Relaxed structures from a DFT study of these cases:
- interstitial C in HfSi2 (Cmcm)
- interstitial C next to a vacancy of Hf in HfSi2 (Cmcm)
- C on Si's site in HfSi2 (Cmcm)

They can include metastable forms and reference structures, such as a clean host or a free molecule. Learned potentials proposed many of the starting structures, and made any amorphous part.

A periodic cell (CHf72Si143), relaxed in r2SCAN:
216
Lattice="-10.9708 0 10.9216 -10.9708 0 -10.9216 0 -14.5954 10.9216" pbc="T T T"
Hf -10.969 -1.544 -8.189
Si -10.97 -3.655 -6.37
Si -12.799 -0.776 -6.369
Si -9.141 -0.773 -6.369
Si -10.977 -6.533 -4.553
Si -9.141 -3.646 -4.551
Hf -14.63 -1.544 -4.551
Hf -10.969 -1.544 -4.551
Si -12.799 -3.645 -4.549
Hf -7.309 -1.542 -4.549
Si -10.962 -8.073 -2.734
Hf -12.799 -5.754 -2.729
Hf -9.143 -5.755 -2.729
Si -14.629 -3.654 -2.731
Si -10.969 -3.654 -2.731
Si -7.312 -3.653 -2.73
Si -16.461 -0.773 -2.732
Si -12.799 -0.776 -2.732
Si -9.138 -0.773 -2.732
Si -5.475 -0.76 -2.73
Si -11.117 -10.957 -1.008
Hf -12.799 -8.88 -0.961
Hf -9.158 -8.853 -0.912
Si -14.625 -6.527 -0.909
Si -10.973 -6.527 -0.909
Si -7.317 -6.529 -0.908
Si -16.46 -3.644 -0.912
Si -12.799 -3.643 -0.91
Si -9.139 -3.644 -0.912
Si -5.485 -3.647 -0.909
Hf -18.294 -1.54 -0.914
Hf -14.631 -1.543 -0.913
Hf -10.968 -1.543 -0.913
Hf -7.304 -1.54 -0.914
Hf -3.656 -1.547 -0.91
Hf -10.98 -13.045 0.912
Si -9.153 -10.953 0.908
Si -12.799 -10.948 0.949
Si -14.616 -8.078 0.902
Si -10.982 -8.078 0.902
Si -7.319 -8.08 0.909
Hf -16.454 -5.754 0.91
Hf -9.144 -5.754 0.91
Hf -5.484 -5.756 0.912
Hf -12.799 -5.747 0.916
Si -18.287 -3.652 0.909
Si -14.629 -3.651 0.909
Si -10.969 -3.651 0.909
Si -7.311 -3.652 0.909
Si -3.656 -3.655 0.911
Si -20.12 -0.761 0.906
Si -16.462 -0.775 0.906
Si -12.799 -0.78 0.906
Si -9.137 -0.775 0.906
Si -5.479 -0.761 0.906
Si -1.828 -0.79 0.92
Si -12.799 -13.823 2.733
Si -9.146 -13.816 2.732
Si -14.626 -10.941 2.732
Si -10.973 -10.941 2.732
Si -7.332 -10.943 2.716
Hf -16.45 -8.838 2.728
Hf -12.799 -8.834 2.737
Hf -9.148 -8.838 2.728
Hf -5.486 -8.845 2.729
Si -18.285 -6.526 2.729
Si -14.627 -6.525 2.729
Si -10.972 -6.525 2.729
Si -7.313 -6.526 2.729
Si -3.655 -6.537 2.737
Si -20.114 -3.646 2.732
Si -16.458 -3.644 2.73
Si -12.799 -3.642 2.727
Si -9.14 -3.644 2.73
Si -5.484 -3.646 2.732
Si -1.828 -3.648 2.733
Hf -18.287 -1.543 2.729
Hf -14.633 -1.541 2.728
Hf -10.966 -1.541 2.728
Hf -7.311 -1.543 2.729
Hf -3.659 -1.544 2.733
Si -18.283 -8.074 4.549
Si -7.315 -8.074 4.549
Si -12.799 -0.774 4.543
Hf -14.628 -13.051 4.553
Hf -10.97 -13.051 4.553
Hf -7.313 -13.05 4.551
Si -5.471 -10.951 4.562
Si -16.462 -10.948 4.555
Si -12.799 -10.949 4.556
Si -9.137 -10.948 4.555
Si -14.627 -8.07 4.554
Si -10.971 -8.07 4.554
Si -3.644 -8.094 4.564
Hf -20.116 -5.757 4.552
Hf -16.457 -5.753 4.551
Hf -12.799 -5.751 4.552
Hf -9.142 -5.753 4.551
Hf -5.483 -5.757 4.552
Hf -1.828 -5.755 4.552
Si -18.286 -3.652 4.551
Si -7.313 -3.652 4.551
Si -3.658 -3.655 4.552
Si -14.628 -3.65 4.55
Si -10.97 -3.65 4.55
Si -16.459 -0.767 4.552
Si -9.14 -0.767 4.552
Si -5.487 -0.773 4.552
Si -3.687 -10.944 6.336
Si -16.462 -13.817 6.372
Si -12.799 -13.82 6.372
Si -9.136 -13.817 6.372
Si -5.468 -13.804 6.376
Si -18.285 -10.941 6.368
Si -14.628 -10.941 6.373
Si -10.97 -10.941 6.373
Si -7.314 -10.941 6.368
Hf -1.828 -8.899 6.42
Hf -20.108 -8.838 6.368
Hf -16.456 -8.84 6.372
Hf -12.799 -8.839 6.375
Hf -9.143 -8.84 6.372
Hf -5.491 -8.838 6.368
Si -18.285 -6.528 6.371
Si -14.628 -6.521 6.373
Si -10.971 -6.521 6.373
Si -7.313 -6.528 6.371
Si -3.65 -6.533 6.369
Si -16.455 -3.645 6.372
Si -12.799 -3.642 6.373
Si -9.143 -3.645 6.372
Si -5.487 -3.646 6.371
Hf -14.625 -1.537 6.369
Hf -10.974 -1.537 6.369
Hf -7.318 -1.542 6.373
Hf -14.632 -13.051 8.19
Hf -10.967 -13.051 8.19
Hf -18.3 -13.046 8.189
Hf -7.299 -13.046 8.189
Hf -3.596 -13.003 8.192
Si -16.465 -10.951 8.191
Si -12.799 -10.951 8.191
Si -9.133 -10.951 8.191
Si -20.157 -10.95 8.199
Si -5.441 -10.95 8.199
Si -18.29 -8.076 8.196
Si -14.629 -8.073 8.194
Si -10.97 -8.073 8.194
Si -7.308 -8.076 8.196
Si -3.666 -8.073 8.188
Hf -16.457 -5.755 8.194
Hf -12.799 -5.753 8.194
Hf -9.142 -5.755 8.194
Hf -5.484 -5.755 8.192
Si -14.627 -3.652 8.191
Si -10.971 -3.652 8.191
Si -7.316 -3.653 8.192
Si -12.799 -0.77 8.19
Si -9.153 -0.76 8.191
C -1.828 -10.926 8.672
Si -3.51 -10.957 9.914
Si -20.143 -13.802 9.998
Si -16.465 -13.819 10.007
Si -12.799 -13.821 10.008
Si -9.134 -13.819 10.007
Si -5.455 -13.802 9.998
Si -1.828 -13.846 10.032
Si -18.307 -10.944 10.008
Si -14.632 -10.944 10.011
Si -10.967 -10.944 10.011
Si -7.291 -10.944 10.008
Hf -5.469 -8.853 10.009
Hf -16.461 -8.844 10.013
Hf -12.799 -8.844 10.013
Hf -9.137 -8.844 10.013
Si -14.628 -6.526 10.015
Si -10.97 -6.526 10.015
Si -7.311 -6.529 10.014
Si -12.799 -3.646 10.014
Si -9.142 -3.647 10.013
Hf -10.972 -1.547 10.012
Hf -18.293 -13.056 11.827
Hf -14.631 -13.056 11.825
Hf -10.968 -13.056 11.825
Hf -7.306 -13.056 11.827
Hf -3.648 -13.045 11.834
Si -16.46 -10.954 11.831
Si -12.799 -10.956 11.83
Si -9.138 -10.954 11.831
Si -5.474 -10.953 11.83
Si -14.628 -8.08 11.834
Si -10.971 -8.08 11.834
Si -7.309 -8.08 11.831
Hf -12.799 -5.759 11.837
Hf -9.143 -5.756 11.834
Si -10.972 -3.655 11.833
Si -16.463 -13.819 13.646
Si -12.799 -13.823 13.642
Si -9.136 -13.819 13.646
Si -14.633 -10.947 13.644
Si -10.966 -10.947 13.644
Si -7.295 -10.943 13.637
Si -5.482 -13.816 13.653
Hf -12.799 -8.853 13.661
Hf -9.141 -8.845 13.651
Si -10.972 -6.537 13.658
Hf -14.628 -13.059 15.458
Hf -10.97 -13.059 15.458
Hf -7.314 -13.05 15.473
Si -12.799 -10.963 15.5
Si -9.157 -10.951 15.484
Si -10.984 -8.094 15.485
Si -12.799 -13.815 17.279
Si -9.16 -13.804 17.297
Si -10.941 -10.944 17.257
Hf -11.032 -13.003 19.114

A periodic cell (CHf72Si143), relaxed in r2SCAN:
216
Lattice="-10.9708 0 10.9216 -10.9708 0 -10.9216 0 -14.5954 10.9216" pbc="T T T"
Hf -10.987 -1.53 -8.232
Si -10.974 -3.643 -6.386
Si -12.799 -0.774 -6.396
Si -9.154 -0.769 -6.391
Si -10.972 -6.52 -4.554
Si -12.799 -3.641 -4.559
Si -9.145 -3.639 -4.556
Hf -14.623 -1.539 -4.562
Hf -10.975 -1.539 -4.562
Hf -7.317 -1.537 -4.553
Si -10.969 -8.065 -2.731
Hf -9.144 -5.751 -2.733
Hf -12.799 -5.748 -2.733
Si -7.318 -3.652 -2.733
Si -14.627 -3.648 -2.735
Si -10.972 -3.648 -2.735
Si -16.452 -0.775 -2.735
Si -12.799 -0.774 -2.735
Si -9.146 -0.775 -2.735
Si -5.49 -0.778 -2.724
Si -10.989 -10.923 -0.91
Hf -12.799 -8.808 -0.91
Hf -9.144 -8.845 -0.91
Si -14.629 -6.514 -0.91
Si -10.97 -6.514 -0.91
Si -7.318 -6.526 -0.91
Si -5.499 -3.654 -0.91
Si -16.452 -3.644 -0.91
Si -12.799 -3.642 -0.91
Si -9.147 -3.644 -0.91
Hf -3.667 -1.551 -0.91
Hf -18.278 -1.547 -0.91
Hf -14.626 -1.542 -0.91
Hf -10.973 -1.542 -0.91
Hf -7.32 -1.547 -0.91
Hf -11.034 -13.063 0.817
Si -1.828 -0.67 0.783
Si -9.155 -10.963 0.905
Si -12.799 -10.938 0.89
Si -14.629 -8.065 0.911
Si -10.969 -8.065 0.911
Si -7.316 -8.077 0.911
Hf -16.455 -5.751 0.913
Hf -9.144 -5.751 0.913
Hf -5.489 -5.756 0.911
Hf -12.799 -5.748 0.913
Si -18.281 -3.652 0.912
Si -7.318 -3.652 0.912
Si -3.662 -3.654 0.898
Si -14.627 -3.648 0.914
Si -10.972 -3.648 0.914
Si -20.108 -0.778 0.904
Si -16.452 -0.775 0.915
Si -12.799 -0.774 0.915
Si -9.146 -0.775 0.915
Si -5.49 -0.778 0.904
Si -12.799 -13.825 2.69
Si -9.164 -13.804 2.704
Si -14.624 -10.955 2.707
Si -10.974 -10.955 2.707
Si -7.314 -10.948 2.73
Hf -16.453 -8.849 2.729
Hf -12.799 -8.845 2.726
Hf -9.145 -8.849 2.729
Hf -5.485 -8.846 2.733
Si -18.283 -6.525 2.731
Si -14.627 -6.52 2.734
Si -10.972 -6.52 2.734
Si -7.316 -6.525 2.731
Si -3.657 -6.524 2.729
Si -20.115 -3.637 2.726
Si -16.454 -3.639 2.735
Si -12.799 -3.641 2.739
Si -9.145 -3.639 2.735
Si -5.483 -3.637 2.726
Si -1.828 -3.636 2.713
Hf -18.282 -1.537 2.733
Hf -14.623 -1.539 2.742
Hf -10.975 -1.539 2.742
Hf -7.317 -1.537 2.733
Hf -3.641 -1.53 2.69
Hf -14.619 -13.054 4.53
Hf -10.979 -13.054 4.53
Si -16.453 -10.957 4.545
Si -12.799 -10.952 4.54
Si -9.145 -10.957 4.545
Si -14.627 -8.073 4.549
Si -10.971 -8.073 4.549
Hf -20.114 -5.749 4.548
Hf -5.484 -5.749 4.548
Hf -1.828 -5.747 4.544
Si -3.654 -3.643 4.536
Si -5.474 -0.769 4.531
Hf -7.314 -13.058 4.551
Si -5.483 -10.957 4.556
Si -18.285 -8.075 4.551
Si -7.314 -8.075 4.551
Si -3.657 -8.073 4.552
Hf -16.455 -5.749 4.554
Hf -12.799 -5.747 4.557
Hf -9.144 -5.749 4.554
Si -18.285 -3.646 4.551
Si -14.625 -3.643 4.566
Si -10.974 -3.643 4.566
Si -7.314 -3.646 4.551
Si -16.445 -0.769 4.57
Si -12.799 -0.774 4.576
Si -9.154 -0.769 4.57
Si -16.451 -13.821 6.362
Si -12.799 -13.826 6.359
Si -9.148 -13.821 6.362
Si -5.464 -13.804 6.398
Si -3.654 -10.955 6.394
Si -18.285 -10.948 6.371
Si -14.626 -10.948 6.363
Si -10.973 -10.948 6.363
Si -7.313 -10.948 6.371
Hf -20.116 -8.849 6.373
Hf -16.456 -8.846 6.369
Hf -12.799 -8.845 6.368
Hf -9.142 -8.846 6.369
Hf -5.483 -8.849 6.373
Hf -1.828 -8.845 6.376
Si -18.286 -6.525 6.37
Si -14.628 -6.524 6.372
Si -10.971 -6.524 6.372
Si -7.312 -6.525 6.37
Si -3.656 -6.52 6.368
Si -16.454 -3.637 6.375
Si -12.799 -3.636 6.388
Si -9.144 -3.637 6.375
Si -5.483 -3.639 6.366
Hf -14.611 -1.53 6.411
Hf -10.987 -1.53 6.411
Hf -7.311 -1.537 6.369
Hf -18.284 -13.052 8.19
Hf -14.625 -13.054 8.187
Hf -10.973 -13.054 8.187
Hf -7.314 -13.052 8.19
Si -20.126 -10.963 8.196
Si -16.457 -10.954 8.19
Si -12.799 -10.953 8.188
Si -9.142 -10.954 8.19
Si -5.472 -10.963 8.196
Si -1.828 -10.938 8.212
Si -18.287 -8.077 8.19
Si -14.628 -8.075 8.191
Si -10.971 -8.075 8.191
Si -7.311 -8.077 8.19
Si -3.659 -8.065 8.191
Hf -16.46 -5.756 8.19
Hf -12.799 -5.757 8.194
Hf -9.138 -5.756 8.19
Hf -5.484 -5.751 8.188
Si -14.632 -3.654 8.204
Si -10.966 -3.654 8.204
Si -7.31 -3.652 8.189
Si -9.138 -0.778 8.198
Hf -3.593 -13.063 8.284
Si -12.799 -0.67 8.319
C -1.828 -14.123 10.012
Si -20.109 -13.824 10.012
Si -16.453 -13.822 10.012
Si -12.799 -13.824 10.012
Si -9.145 -13.822 10.012
Si -5.49 -13.824 10.012
Si -18.287 -10.945 10.012
Si -14.628 -10.946 10.012
Si -10.97 -10.946 10.012
Si -7.312 -10.945 10.012
Si -3.639 -10.923 10.012
Hf -16.456 -8.844 10.012
Hf -12.799 -8.845 10.012
Hf -9.142 -8.844 10.012
Hf -5.483 -8.845 10.012
Si -14.63 -6.524 10.012
Si -10.968 -6.524 10.012
Si -7.31 -6.526 10.012
Si -9.128 -3.654 10.012
Si -12.799 -3.639 10.012
Hf -10.961 -1.551 10.012
Hf -3.593 -13.063 11.739
Hf -18.284 -13.052 11.833
Hf -14.625 -13.054 11.836
Hf -10.973 -13.054 11.836
Hf -7.314 -13.052 11.833
Si -16.457 -10.954 11.834
Si -12.799 -10.953 11.835
Si -9.142 -10.954 11.834
Si -5.472 -10.963 11.827
Si -14.628 -8.075 11.832
Si -10.971 -8.075 11.832
Si -7.311 -8.077 11.833
Hf -12.799 -5.757 11.829
Hf -9.138 -5.756 11.833
Si -10.966 -3.654 11.819
Si -5.464 -13.804 13.625
Si -16.451 -13.821 13.661
Si -12.799 -13.826 13.664
Si -9.148 -13.821 13.661
Si -14.626 -10.948 13.66
Si -10.973 -10.948 13.66
Si -7.313 -10.948 13.652
Hf -12.799 -8.845 13.655
Hf -9.142 -8.846 13.655
Si -10.971 -6.524 13.651
Hf -14.619 -13.054 15.493
Hf -10.979 -13.054 15.493
Hf -7.314 -13.058 15.472
Si -12.799 -10.952 15.483
Si -9.145 -10.957 15.478
Si -10.971 -8.073 15.474
Si -12.799 -13.825 17.333
Si -9.164 -13.804 17.319
Si -10.974 -10.955 17.316
Hf -11.034 -13.063 19.206
